With r2SCAN meta-GGA, we obtain for Cu2Ge2As3P (C2) a states at the Fermi level per eV per atom of its element (Cu 3d) of 0.38, a states at the Fermi level per eV per atom of its element (Ge 4s) of 0.022, a states at the Fermi level per eV per atom of its element (Ge 4p) of 0.14, a states at the Fermi level per eV per atom of its element (As 4s) of 0.027, a states at the Fermi level per eV per atom of its element (As 4p) of 0.70 and a states at the Fermi level per eV per atom of its element (P 3p) of 0.53.